Simulation summary

We ran r2SCAN+rVV10 on Ti(OiPr)4 adsorbed on Ge(100)-(2×1), with one OH and one H on each dimer, and every OH on the same side of the row (0.39 intact molecules per nm²) (remark: at best metastable, as a reacted form is lower in r2SCAN+rVV10) and found that its shortest adsorbate–surface Ti–O distance is 2.32 Å, its shortest hydrogen bond donated by surface O-H groups, H···O distance is 1.73 Å, its largest Ti-O bond length change upon adsorption is 0.066 Å and its largest C-O bond length change upon adsorption is 0.011 Å.